## MgSn$_2$GeO$_4$ in I4mm
rVV10 results
remark: doubtful: the cell and its end members may not have kept one structure
MgSn$_3$O$_4$–MgGe$_3$O$_4$ mixing energy (I4mm endmembers as reference): 10.59 meV atom⁻¹